{"formula": "InGa5PBi5", "sg": "No. 156", "xc": "r2SCAN", "cell volume per atom [Å^3/atom]": 31.0}
{"formula": "AlGaAsSb", "sg": "No. 9", "xc": "PBEsol", "cell volume per atom [Å^3/atom]": 25.6}